DFT results

Crystal  Space group  Case  Method  Remark  Result
spinel tricobalt tetrasulfide  -  T = 600 K  r2SCAN  -  median mean free path (MFP) of heat-conducting phonons 70 nm; median heat-carrier speed 3.5 km s⁻¹; median lifetime of heat-carrying phonons 18 ps
CuGa₃P₂Se₂  P4̄m2  conduction electrons  HSE06 + SOC  -  maximum PF/τ at 300 K 13 ×10¹⁰ W/(m K² s); maximum PF/τ at 600 K 45 ×10¹⁰ W/(m K² s); maximum PF/τ at 900 K 83 ×10¹⁰ W/(m K² s)
LiSr₃SbO₆  R3̄c  conduction electrons  HSE06 + SOC  -  thermopower S with 1e+18 carriers/cm³ at 600 K -469 uV/K; thermopower S with 1e+19 carriers/cm³ at 600 K -274 uV/K; thermopower S with 1e+20 carriers/cm³ at 600 K -107 uV/K
HgCd₂S₃  Cmc2₁  hole carriers  r²SCAN + SOC  The undoped crystal's own electrons and holes change the coefficient by 10 μV/K or more up to 10¹⁸ per cm³ at 900 K, and the second set's often at heavier doping and lower temperature too. Those values hang on the gap, and on giving electrons and holes the same relaxation time. r2SCAN usually makes a gap too narrow. HSE06 gives these bands a gap of 1.60 eV  thermopower S with 1e+18 carriers/cm³ at 900 K 680 uV/K; thermopower S with 1e+19 carriers/cm³ at 900 K 528 uV/K; thermopower S with 1e+20 carriers/cm³ at 900 K 332 uV/K; thermopower S with 1e+21 carriers/cm³ at 900 K 151 uV/K
SmAgPb  P63mc  electrons  HSE06  -  thermopower S with 1e+18 carriers/cm³ at 900 K -28 uV/K; thermopower S with 1e+19 carriers/cm³ at 900 K -28 uV/K; thermopower S with 1e+20 carriers/cm³ at 900 K -31 uV/K; thermopower S with 1e+21 carriers/cm³ at 900 K -38 uV/K
Cs₃NiF₇  P4/mbm  -  r²SCAN+U  -  ε_∞ 2.53; ε_ionic 4.74; refr. index 1.59; n_max − n_min 0.017; reflectance in the transparent region below the gap 0.052; α_el 17.1 Å³ per formula unit
Sr₂ScF₇  P2₁/c  -  r2SCAN  -  heat of formation -4.3 eV atom⁻¹
Ca₃In₂Si₃O₁₂ garnet  -  -  r2SCAN  -  mean vibrational wavenumber of the Ca sublattice 221 cm⁻¹; mean vibrational wavenumber of the In sublattice 184 cm⁻¹; mean vibrational wavenumber of the Si sublattice 573 cm⁻¹; mean vibrational wavenumber of the O sublattice 485 cm⁻¹